Simulation summary

Task: estimate the DFT (r2SCAN) result for trigonal Hf2N (No. 164).
Answer: net magnetic moment 0.00 μB/atom

Q: What does DFT (r2SCAN) give for 1T-VSe2?
A: The calculated band gap is 0.00 eV.

Task: estimate the DFT (r2SCAN) result for triclinic Nb8Ti7YC16 (No. 2).
Answer: shear modulus 199 GPa and Young's modulus 480 GPa

Q: What does DFT (r2SCAN) give for RuIr2 (P-3m1)?
A: The calculated band gap is 0.00 eV.

Q: What does a hydrogen-like model (on r2SCAN's band mass) give for a La substitutional on Ba (LaBa) in orthorhombic BaGe2O5 (No. 64) (remark: a hydrogen-like estimate)?
A: The defect's donor level by HSE06, below the conduction-band bottom is 0.02 eV and the defect's deepest level by HSE06, from the nearer band edge is 0.02 eV.

Task: estimate the DFT (r2SCAN) result for the (110) face of tetragonal CdHgTe2 (No. 122).
Answer: surface energy 0.20 J/m2

Q: What does r2SCAN with spin-orbit coupling give for tetragonal AlCdAgTe3 (No. 122)?
A: The spin splitting at the conduction edge in r2SCAN is 0.000 meV, the linear coefficient of the conduction edge's spin splitting in r2SCAN is 0.03 eV Å, the share of Rashba's pattern in the conduction edge's spins in r2SCAN is 0.00 % and the valley splitting of the valence edge in r2SCAN is 0.000 meV.

Task: estimate the DFT (r2SCAN) result for orthorhombic Ta2HfN4 (No. 63).
Answer: volume 11.1 Å³/atom